formula	space group	system	theory	remark	result
infinite-layer SrCuO2	P4/mmm	+1.5% uniaxial strain along [001], other dimensions held	PBEsol	-	density of states within about 0.2 eV of the Fermi level 0.179 states/eV per atom; mean Fermi velocity 6.727 10⁵ m/s; energy relative to the unstrained cell 1.314 meV/atom; uniaxial stress, positive in tension 2.512 GPa
trigonal ordered Hf$_{0.25}$Zr$_{0.75}$Sb$_{0.5}$P$_{0.5}$	P3m1, #156	-1% biaxial strain parallel to (10$\bar{1}$0)	HSE06	-	density of states within about 0.2 eV of the Fermi level 0.187 states/eV per atom; energy relative to the unstrained cell 2.829 meV/atom; mean in-plane stress, positive in tension -2.243 GPa
trigonal ordered Hf$_{0.5}$Ti$_{0.5}$S$_{0.25}$Se$_{1.75}$	P3m1, #156	-	vdW-DF3-opt2	doubtful: it includes the strain energy of another functional's geometry	formation energy -1.3 eV/atom
triclinic C$_{10}$H$_{6}$Te$_{2}$	P$\bar{1}$, #2	pressurized to 0.5 GPa	r2SCAN+D3(BJ)-ATM	-	hole mass (harmonic mean over directions) 1.618 m_e
tetragonal VCr$_{7}$	P4/mmm, #123	-	OFR2	-	volume 11 Å³/atom
trigonal NbSn$_{3}$Se$_{8}$	P$\bar{3}$m1, #164	-	r2SCAN+rVV10	-	density of states within about 0.4 eV of the Fermi level 0.213 states/eV per atom
rhombohedral InScZnO$_{4}$	R3m, #160	-	PBEsol	-	elastic constant C13 95.59 GPa; elastic constant C33 227.0 GPa; elastic constant C44 51.46 GPa; Poisson's ratio (Hill average) 0.347; longitudinal speed of sound in a polycrystal 6.457 km/s; transverse speed of sound in a polycrystal 3.127 km/s
orthorhombic ordered Ca$_{2}$Sn$_{0.5}$Si$_{0.5}$O$_{4}$	Cmmm, #65	-	SevenNet-0 (machine-learned potential)	without LO-TO splitting	highest zone-center phonon 844 cm-1
RbLi2SbCl6	No. 148	-	PBEsol	doubtful	hole mass (harmonic mean over directions) 4.001 m_e
trigonal Ru$_{6}$Al$_{4}$CuNi	P3m1, #156	cell parameters taken from Ru$_{6}$Co$_{4}$CuNi	HISS	-	calculated band gap 0.0 eV
rhombohedral Sc$_{4}$InAl$_{2}$N$_{7}$	R$\bar{3}$m, #166	pressurized to 3 GPa	HSE06	-	calculated smallest direct gap 2.759 eV
Co2Zn2SnSi	Amm2	-	MACE-MPA-0 (machine-learned potential)	-	shear modulus (Hill average) 54.97 GPa; Young's modulus (Hill average) 143.1 GPa; Poisson's ratio (Hill average) 0.301; longitudinal speed of sound in a polycrystal 5.218 km/s; transverse speed of sound in a polycrystal 2.783 km/s; elastic Debye temperature 371.9 K
orthorhombic CsMgZn$_{3}$As$_{3}$	Pmm2, #25	cell parameters taken from CsCdZn$_{3}$As$_{3}$	r²SCAN	-	mean distance to the nearest neighbour 2.701 Å; mean distance from the Mg site to its 9 nearest neighbours 2.873 Å
CdGeN2	R-3m	-	PBEsol	-	volume 16 Å³/atom
monoclinic ordered SrZnIn$_{0.5}$Ga$_{2.5}$	C2, #5	-	HSE06	-	volume 22 Å³/atom
rhombohedral LaZnGeI	R$\bar{3}$m, #166	+3.6% biaxial strain parallel to (0001)	r2SCAN+D3(BJ)	-	calculated band gap 0.6 eV